Simulation summary

| formula | space group | system | functional | remark | surface energy [J/m²] |
|---|---|---|---|---|---|
| calcium zinc oxide Ca₂ZnO₃ | Cmc2₁ | (001) surface | r²SCAN | may be polar | 0.8 |
| CoGa₂ intermetallic | P4/mmm | (211) surface | r²SCAN | - | 1.4 |
| titanium technetium silicide Ti₂TcSi₆ | C222 | (101) surface | r²SCAN | - | 1.9 |
| (110) hexagonal tungsten bronze-type AlF₃ surface | - | alternative termination | r²SCAN | may be polar | 2.8 |
| sodium palladium silicide NaPd₆Si₄ | P6̄m2 | (0001) surface | r²SCAN | - | 1.2 |
| (101) Zn₇In₈Al₈SnO₃₂ surface | Fmm2 | - | r²SCAN | - | 1.0 |
| gallium aluminum phosphide Ga₇AlP₈ | F4̄3m | (331) surface | r²SCAN | may be polar | 1.2 |
| Hf4CuSi4 | C2/m | (001) surface | r²SCAN | - | 2.0 |
| (312̄) Ge₅SeS₄ surface | C2/m | - | r2SCAN+rVV10 | - | 0.3 |
| potassium hafnium oxide K₄Hf₅O₁₂ | P3̄m1 | (101̄1) surface | r2SCAN+rVV10 | - | 1.2 |
| silver magnesium indium telluride AgMg₂InTe₄ | I4̄2m | (102) surface | r2SCAN+rVV10 | - | 0.4 |
| (110) Mg₃SbN surface | Pm3̄m | - | r²SCAN | - | 1.1 |